First-principles data

- surface reaction CHCF_ads → CCF_ads + H_ads on single-crystal Ir(100): harmonic transition-state theory on RPBE//rev-vdW-DF2 log10 of the forward rate coefficient in s⁻¹ at 200 °C 2.0, log10 of the forward rate coefficient in s⁻¹ at 300 °C 4.0, log10 of the forward rate coefficient in s⁻¹ at 400 °C 5.4, log10 of the backward rate constant in site⁻¹ s⁻¹ at 300 °C and unit coverages 6.9, log10 of the reactive sticking coefficient at 300 °C 0.0